DFT results

formula; symmetry; system; theory; remark; result
ferroelectric orthorhombic hafnium oxide; -; Zr–vacancy defect pair (Zr_Hf–Va_O), charge +1, spin 1/2, on the O site with 3 Hf at a mean 2.10 Å, about C1 symmetry, nucleus: O with 4 Hf at 2.09 to 2.34 Å, 4.46 Å from the atom with the most spin; HSE06; the electron may be partly the host's own; "isotropic part of the ¹⁷O hyperfine tensor -12.9 MHz; anisotropic part b of the ¹⁷O hyperfine interaction (A∥ = a_iso + 2b) -4.03 MHz; Voronoi atomic spin population ρ 0.064 electrons; atomic s spin population ρs (PAW sphere) 0.001 electrons; p contribution to the site's PAW-sphere spin magnetisation 0.016 electrons"
wurtzite GaN; P63mc; Fe on Ga's site next to O on N's site, charge 0, spin 2, about Cs symmetry, nucleus: O with 3 Ga at 1.96 to 1.98 Å and 1 Fe at 2.20 Å, part of the defect, 2.2 Å from the atom with the most spin; DD-PBE0 on HSE06 geometries; -; "isotropic part of the ¹⁷O hyperfine tensor -8.85 MHz; anisotropic part b of the ¹⁷O hyperfine interaction (A∥ = a_iso + 2b) -1.53 MHz; ¹⁷O nuclear quadrupole coupling e²Qq/h 2.78 MHz; Voronoi atomic spin population ρ 0.045 electrons"
α-Al2O3; R-3c; Pt on Al's site, charge 0, spin 1/2, about C1 symmetry, nucleus: O with 4 Al at 1.82 to 2.01 Å, 4.26 Å from the atom with the most spin; PBEsol on HSE06 geometries; -; "isotropic part of the ¹⁷O hyperfine tensor -6.96 MHz; anisotropic part b of the ¹⁷O hyperfine interaction (A∥ = a_iso + 2b) -1.44 MHz; Voronoi atomic spin population ρ 0.009 electrons"
monoclinic ZrO2; P21/c; C on O's site next to Cl on O's site, charge -2, spin 1/2, on the O site with 4 Zr at a mean 2.21 Å and the O site with 3 Zr at a mean 2.09 Å, about C1 symmetry, nucleus: O with 4 Zr at 2.11 to 2.31 Å, 2.11 Å from the atom with the most spin; r2SCAN on HSE06 geometries; in a test radical the isotropic part was over 25% off the all-electron value; "isotropic part of the ¹⁷O hyperfine tensor -2.76 MHz; anisotropic part b of the ¹⁷O hyperfine interaction (A∥ = a_iso + 2b) -6.16 MHz"
ordered Hf0.5Zr0.5O2; Pc; Sc–Y defect pair (Sc_Hf–Y_Hf), polar orthorhombic phase, Hf and Zr in alternate (001) planes, charge -1, spin 1/2, about C1 symmetry, nucleus: O with 1 Sc at 2.05 Å, 1 Zr at 2.14 Å, 1 O at 2.33 Å and 1 Y at 2.43 Å, with the most spin; r2SCAN on HSE06 geometries; "this charge is never the stable one; in a test radical the isotropic part was over 25% off the all-electron value"; "isotropic part of the ¹⁷O hyperfine tensor -73.6 MHz; anisotropic part b of the ¹⁷O hyperfine interaction (A∥ = a_iso + 2b) -78.7 MHz"
β-gallium oxide; -; Li substituting for Ga, charge +1, spin 3/2, on the Ga site with 4 O at a mean 1.84 Å, about Cs symmetry, nucleus: O with 1 Li at 1.93 Å and 2 Ga at 2.03 Å, with the most spin; HSE06; the ground state is unsure; "isotropic part of the ¹⁷O hyperfine tensor -16.5 MHz; anisotropic part b of the ¹⁷O hyperfine interaction (A∥ = a_iso + 2b) -44.7 MHz; ¹⁷O nuclear quadrupole coupling e²Qq/h -14.8 MHz; η_EFG 0.18; Voronoi atomic spin population ρ 0.929 electrons; atomic s spin population ρs (PAW sphere) 0.013 electrons"
hexagonal lanthanum oxide; P-3m1; Hf–Hf defect pair (Hf_La–Hf_La), charge +1, spin 1/2, about C1 symmetry, nucleus: O with 1 Hf at 2.02 Å and 3 La at 2.46 to 2.72 Å, part of the defect, 2.02 Å from the atom with the most spin; r2SCAN on HSE06 geometries; "this charge is never the stable one; in a test radical the isotropic part was over 25% off the all-electron value"; "isotropic part of the ¹⁷O hyperfine tensor -9.12 MHz; anisotropic part b of the ¹⁷O hyperfine interaction (A∥ = a_iso + 2b) -1.15 MHz"
alpha-quartz SiO2; P3221; N on O's site next to interstitial Li, charge +1, spin 1/2, about C1 symmetry, nucleus: O with 2 Si at 1.61 to 1.62 Å, 2.65 Å from the atom with the most spin; HSE06; -; "isotropic part of the ¹⁷O hyperfine tensor -10.4 MHz; anisotropic part b of the ¹⁷O hyperfine interaction (A∥ = a_iso + 2b) -4.37 MHz; ¹⁷O nuclear quadrupole coupling e²Qq/h -5.30 MHz; η_EFG 0.22; Voronoi atomic spin population ρ 0.023 electrons; atomic s spin population ρs (PAW sphere) 0.001 electrons"
wurtzite ZnO; P63mc; N on O's site next to Na on Zn's site, charge -1, spin 1/2, about C3v symmetry, nucleus: O with 4 Zn at 1.96 to 1.99 Å, 3.29 Å from the atom with the most spin, mean of 6 alike; DD-PBE0 on HSE06 geometries; -; "isotropic part of the ¹⁷O hyperfine tensor 1.80 MHz; anisotropic part b of the ¹⁷O hyperfine interaction (A∥ = a_iso + 2b) -0.20 MHz; ¹⁷O nuclear quadrupole coupling e²Qq/h -0.36 MHz; Voronoi atomic spin population ρ -0.001 electrons"
rock-salt magnesium oxide; -; Co substituting for Mg, charge +2, spin 1/2, about D3d symmetry, nucleus: O with 6 Mg at 2.09 to 2.12 Å, 3.62 Å from the atom with the most spin, mean of 2 alike; PBEsol on HSE06 geometries; "a mean over unlike nuclei or directions; another electronic state than HSE06's"; "isotropic part of the ¹⁷O hyperfine tensor -0.15 MHz; anisotropic part b of the ¹⁷O hyperfine interaction (A∥ = a_iso + 2b) -0.31 MHz; ¹⁷O nuclear quadrupole coupling e²Qq/h 0.00 MHz; Voronoi atomic spin population ρ 0.003 electrons"
zircon-type hafnium silicate; -; Al–vacancy defect pair (Al_Si–Va_O), charge 0, spin 1/2, about Cs symmetry, nucleus: O with 1 Si at 1.65 Å and 2 Hf at 2.15 to 2.24 Å, 3.85 Å from the atom with the most spin; HSE06; -; "isotropic part of the ¹⁷O hyperfine tensor -13.5 MHz; anisotropic part b of the ¹⁷O hyperfine interaction (A∥ = a_iso + 2b) -2.16 MHz; Voronoi atomic spin population ρ 0.052 electrons; atomic s spin population ρs (PAW sphere) 0.001 electrons; p contribution to the site's PAW-sphere spin magnetisation 0.006 electrons"
rutile titanium dioxide; P4_2/mnm; Ga–vacancy defect pair (Ga_Ti–Va_O), charge +2, spin 1/2, about C1 symmetry, nucleus: O with 3 Ti at 1.90 to 2.01 Å, 2.77 Å from the atom with the most spin, mean of 2 alike; HSE06; -; "isotropic part of the ¹⁷O hyperfine tensor -5.37 MHz; anisotropic part b of the ¹⁷O hyperfine interaction (A∥ = a_iso + 2b) -3.95 MHz; ¹⁷O nuclear quadrupole coupling e²Qq/h 1.85 MHz; η_EFG 0.82; Voronoi atomic spin population ρ 0.021 electrons; atomic s spin population ρs (PAW sphere) 0.001 electrons"
C-type yttrium oxide; -; Ca–vacancy defect pair (Ca_Y–Va_O), charge 0, spin 1/2, on the Y site with 6 O at a mean 2.28 Å, about C1 symmetry, nucleus: O with 4 Y at 2.23 to 2.30 Å, 2.23 Å from the atom with the most spin; PBEsol on HSE06 geometries; -; "isotropic part of the ¹⁷O hyperfine tensor -8.86 MHz; anisotropic part b of the ¹⁷O hyperfine interaction (A∥ = a_iso + 2b) -1.66 MHz; ¹⁷O nuclear quadrupole coupling e²Qq/h -0.77 MHz; Voronoi atomic spin population ρ 0.012 electrons"